DFT results

Formula & Space group & Case & Functional & Remark & Result \\
\hline
Cs$_{2}$TcBr$_{6}$ & - & (110) slab, thickness ≈ 11 Å, indices referred to the ordered cell & HSE03 & doubtful: the run may have ended in a false, metastable or unconverged electronic or spin state & density of states within about 0.2 eV of the Fermi level 0.647 states/eV per atom \\
RbCl3 & P-1 & (100) surface, 16.5 Å film & LDA & - & ionization potential 6.96 eV \\
Heusler NbCo$_{2}$Al & #225 & (110) facet, slab thickness = 8.3 Å & HSE & - & calculated band gap 0.00 eV \\
tetragonal ZrNi$_{2}$Si$_{2}$ & #139 & silicon-site ruthenium (Ru$_{Si}$), 1-in-10 replacement & r²SCAN & - & density of states within about 0.4 eV of the Fermi level 0.580 states/eV per atom \\
hexagonal Zr$_{3}$PdAu$_{2}$Zn$_{3}$ & #189 & - & GGA-PBEsol & - & lattice constant a 7.434 Å; lattice constant c 3.249 Å \\
orthorhombic Li$_{2}$AuSn$_{2}$ & #70 & gold-site platinum (Pt$_{Au}$), 1-in-6 replacement & PET-OMat-S (machine-learned potential) & - & substitution energy -0.56 eV \\
tetragonal PbFAt & #129 & 2D slab, 2L & rSCAN & - & calculated smallest direct gap 2.054 eV \\
Li2CdSiTe3Se & Cm & - & r²SCAN & - & energy of formation -0.71 eV per atom \\
monoclinic TaNbCr$_{2}$Mo$_{8}$ & #12 & - & N12 & - & volume 15.1 Å³ per atom \\
tetragonal Ca$_{6}$AuAg & #139 & (100) facet, slab thickness = 13.0 Å & PET-OMAD-S (machine-learned potential) & - & surface energy 0.49 J/m² \\
hexagonal ZnPbTi$_{4}$N$_{2}$ & #187 & titanium-site aluminum (Al$_{Ti}$) (site 2 of 2), 1-in-16 replacement & HSE & - & density of states within about 0.4 eV of the Fermi level 0.410 states/eV per atom \\
monoclinic Sc$_{2}$Pt$_{2}$Ga$_{3}$Al & #8 & (010) facet, slab thickness = 4.2 Å & r2SCAN+SOC & doubtful: it includes the strain energy of another functional's geometry & surface energy 1.62 J/m² \\
tetragonal MgAu$_{5}$Bi & #123 & neutral gold-site vacancy (V$_{Au}$) (10-fold site), 28-site supercell, all Δμ = 0 relative to the elemental phases & HSE & doubtful: it includes the strain energy of another functional's geometry & defect formation energy 0.75 eV \\
Mg2AlGa3S4Se4 & P1 & - & DD-RSH-CAM & - & calculated band gap 3.95 eV \\
rhombohedral KNa$_{2}$AsI$_{6}$ & #146 & arsenic-site germanium (Ge$_{As}$), 1-in-4 replacement & vdW-DF-C09 & - & calculated widest gap near the Fermi level 2.018 eV; calculated gap between filled and empty levels 0.105 eV \\
tetragonal Ti$_{2}$Rh$_{9}$Zn & #123 & neutral rhodium-site vacancy (V$_{Rh}$) (site 3 of 4), 48-site supercell & r²SCAN & - & mean outward shift of the defect site's first shell of neighbours -0.035 Å; largest shift of a host atom 0.043 Å \\
D019 WIr$_{3}$ & - & tungsten-site yttrium (Y$_{W}$), with 16.7% yttrium & LAK & - & density of states within about 0.4 eV of the Fermi level 0.438 states/eV per atom \\
HfPt2O6 & P-31m & (11-20) surface, 10.4 Å film & GGA-PBEsol & - & ionization potential 6.20 eV \\
tetragonal Sr$_{2}$ScPd$_{7}$P$_{3}$ & #119 & strontium-site yttrium (Y$_{Sr}$), 1-in-4 replacement & r²SCAN & - & substitution energy -0.84 eV \\
tetragonal La$_{2}$Ir$_{3}$NiP$_{4}$ & #115 & neutral lanthanum-site vacancy (V$_{La}$), 40-site supercell & vdW-DF-C09 & - & density of states within about 0.4 eV of the Fermi level 0.528 states/eV per atom \\
tetragonal Mg$_{2}$Pd$_{3}$Zn & #123 & (110) facet, slab thickness = 4.2 Å & GGA-PBEsol & - & surface energy 1.36 J/m² \\
tetragonal Ba$_{2}$LaRuS$_{2}$O$_{4}$ & #139 & - & HSE & not the ground state; doubtful: it includes the strain energy of another functional's geometry & energy of formation -2.01 eV per atom \\
orthorhombic Ga$_{5}$AlP$_{5}$Sb & #25 & - & GFN1-xTB (tight binding) & - & shear modulus (Hill average) 31.06 GPa; Young's modulus (Hill average) 80.96 GPa; Poisson's ratio (Hill average) 0.303; Vickers hardness (empirical estimate) 4.690 GPa \\
monoclinic CoPt$_{2}$Ni$_{3}$ & #8 & - & MACE-MPA-0 (machine-learned potential) & - & lowest optical phonon at the zone centre (negative if imaginary) 94.71 cm⁻¹ \\
monoclinic Co$_{2}$Pd$_{2}$Ni$_{5}$ & #12 & - & EAM (force field) & - & volume 12.0 Å³ per atom \\
tetragonal FeCo$_{2}$Pt & #119 & (100) facet, slab thickness = 7.2 Å & r²SCAN & - & mean distance to the nearest neighbour 2.523 Å; distance between the film's outermost nuclei 5.556 Å; shortest distance between two atoms 2.488 Å \\
hexagonal Y$_{5}$Ge$_{3}$ & #193 & germanium-site cadmium (Cd$_{Ge}$), 1-in-12 replacement & r2SCAN+D3(BJ)-ATM & - & density of states within about 0.4 eV of the Fermi level 0.584 states/eV per atom \\
trigonal Sc$_{3}$RhIn$_{3}$Sn$_{2}$ & #157 & neutral rhodium antisite on the scandium site (Rh$_{Sc}$), 27-site supercell & AM05 & - & density of states within about 0.4 eV of the Fermi level 0.446 states/eV per atom \\
tetragonal VW$_{2}$Ge$_{3}$Si$_{3}$ & #107 & - & r²SCAN & - & energy of formation -0.12 eV per atom \\
rhombohedral YNi$_{4}$ZnSn$_{2}$ & #166 & (11$\bar{2}$0) facet, slab thickness = 4.2 Å & LDA & - & work function 4.29 eV \\
Ba2Pt3Zn6 & P-62m & (10-10) surface, 13.5 Å film & r²SCAN & - & mean distance to the nearest neighbour 2.654 Å; distance between the film's outermost nuclei 11.60 Å; shortest distance between two atoms 2.468 Å \\
tetragonal HfNi$_{4}$P$_{2}$ & #136 & neutral phosphorus-site vacancy (V$_{P}$), 28-site supercell, all Δμ = 0 relative to the elemental phases & r2SCAN+rVV10 & - & defect formation energy 3.53 eV \\